Calculations on initially bare α-MoO3(010), after adsorbing 1.5 HF per nm² (1.29 nm² cell) with r²SCAN+rVV10 (remark: from a provisional projection; the slab may be too thin) yield a mean ICOHP for H-F pairs where the added H binds to 1 F of -9.16 eV and a mean BO(H–F) by ICOBI, added H bonded to 1 F of 0.64.